DFT results

zincite (zinc oxide), Ag substitutional on Zn complexed with a N substitutional on O, charge +2, spin 1, about Cs symmetry, nucleus: Zn with 4 O at 1.92 to 2.11 Å, 2.89 Å from the atom with the most spin, mean of 2 alike / HSE06 (remark: the isotropic part lacks core polarization) / principal ⁶⁷Zn hyperfine value (smallest in size): 3.36 MHz / principal ⁶⁷Zn hyperfine value (middle in size): 3.55 MHz / principal ⁶⁷Zn hyperfine value (largest in size): 6.62 MHz
bixbyite indium oxide (Ia-3, cubic), Si substitutional on In complexed with a Zn substitutional on In, charge +1, spin 1/2, on the In site with 6 O at a mean 2.19 Å and the In site with 6 O at a mean 2.19 Å, about C1 symmetry, nucleus: Zn with 5 O at 2.03 to 2.21 Å, part of the defect, 4.54 Å from the atom with the most spin / HSE06 (remark: a lower, rearranged state exists; the isotropic part lacks core polarization) / principal ⁶⁷Zn hyperfine value (smallest in size): -0.45 MHz / principal ⁶⁷Zn hyperfine value (middle in size): -0.74 MHz / principal ⁶⁷Zn hyperfine value (largest in size): -0.81 MHz
α-gallium nitride, Sc substitutional on Ga complexed with a Zn substitutional on Ga, charge 0, spin 1/2, about Cs symmetry, nucleus: Zn with 4 N at 1.97 to 2.22 Å, part of the defect, 2.22 Å from the atom with the most spin / HSE06 (remark: the isotropic part lacks core polarization) / principal ⁶⁷Zn hyperfine value (smallest in size): -38.7 MHz / principal ⁶⁷Zn hyperfine value (middle in size): -60.8 MHz / principal ⁶⁷Zn hyperfine value (largest in size): -62.1 MHz